DFT results

* Sn2Si in Imma: r2SCAN meta-GGA average volume per atom 29.4 Å3/atom
* In2GaAlAs4 in P-4m2: r2SCAN meta-GGA average volume per atom 25.5 Å3/atom